First-principles data

Task: estimate the DD-r²SCAN result for Br on O's site in α-Al2O3 (R-3c) (net spin 0 μB at charge +1 and 1 μB at charge 0) (remark: one charge is never the lowest (negative U)).
Answer: ΔQ (+1/0) 6.17 amu^½ Å and max. atomic displacement, +1/0 0.96 Å